Simulation summary

LiBF4 [P3121]; DFT (PBE); magnetic moment 0.00 μ_B/atom
Fe5Co2P [I4/mmm]; r2SCAN meta-GGA; magnetic moment 2.17 μ_B/atom
B2 TlCl; HSEsol; magnetic moment 0.00 μ_B/atom
CsC$_7$P [C2/m]; r²SCAN+rVV10; magnetic moment 0.00 μ_B/atom
Hf(AsO$_4$)Cl [P-1]; r2SCAN meta-GGA; magnetic moment 0.00 μ_B/atom
PtGaI7 [P-1]; r²SCAN+D4; magnetic moment 0.00 μ_B/atom
Cs$_2$NbSeBr$_5$ [I4mm]; r²SCAN+rVV10; magnetic moment 0.00 μ_B/atom
KSb$_4$F$_{13}$ [I-4]; r2SCAN meta-GGA; magnetic moment 0.00 μ_B/atom
antifluorite Rb$_2$O; r2SCAN meta-GGA; magnetic moment 0.00 μ_B/atom
MnPa2O6 [I4/mmm]; r²SCAN+U; magnetic moment 0.00 μ_B/atom
DySI [Pmmn]; r2SCAN meta-GGA (remark: 4f moments left out); magnetic moment 0.00 μ_B/atom
Mn$_2$Fe$_8$Co$_7$B$_2$ [Cmmm]; DFT (PBE); magnetic moment 1.96 μ_B/atom
NaBiSnS$_4$ [P2/c]; r2SCAN meta-GGA; magnetic moment 0.00 μ_B/atom
La10Ru5Cl4 [C2/m]; r²SCAN+rVV10; magnetic moment 0.00 μ_B/atom
Ba$_2$PbTiO$_6$ [P4/mmm]; HSE06 hybrid DFT; magnetic moment 0.00 μ_B/atom
PaU2Se3S3 [P-62m]; r2SCAN meta-GGA; magnetic moment 0.56 μ_B/atom
GdGaTeO$_6$ [P-31c]; DFT (PBE); magnetic moment 0.00 μ_B/atom
LaYV$_2$O$_8$ [I-4m2]; r2SCAN meta-GGA; magnetic moment 0.00 μ_B/atom
HfO2 [P-62m]; r2SCAN meta-GGA; magnetic moment 0.00 μ_B/atom
Sr$_2$CoH$_5$ [P4/nmm]; DFT (PBE); magnetic moment 0.00 μ_B/atom
CsCrO2 [I-42d]; r2SCAN meta-GGA; magnetic moment 0.75 μ_B/atom
Sc$_2$MgAs$_2$ [P4/mbm]; r2SCAN meta-GGA; magnetic moment 0.00 μ_B/atom
V$_4$Co$_{11}$Si$_5$ [I4/m]; r2SCAN meta-GGA; magnetic moment 0.75 μ_B/atom
LiC3I [P-1]; r²SCAN+rVV10; magnetic moment 0.00 μ_B/atom
LaCr3O6 [R-3]; r²SCAN+U; magnetic moment 0.00 μ_B/atom
ReNi [Pmma]; DFT (PBE); magnetic moment 0.00 μ_B/atom
WMnB [Pnma]; r2SCAN meta-GGA; magnetic moment 0.64 μ_B/atom
zinc-blende KCl; DFT (PBE); magnetic moment 0.00 μ_B/atom
RbAgHfTe$_3$ [P2$_1$/m]; r²SCAN+rVV10; magnetic moment 0.00 μ_B/atom
δ-K$_3$AlF$_6$; r2SCAN meta-GGA; magnetic moment 0.00 μ_B/atom
Cu$_2$SiP$_2$ [I-42d]; HSEsol; magnetic moment 0.00 μ_B/atom
ordered Ba$_{1.5}$Ca$_{0.5}$Hg [P4/mmm]; r2SCAN meta-GGA; magnetic moment 0.00 μ_B/atom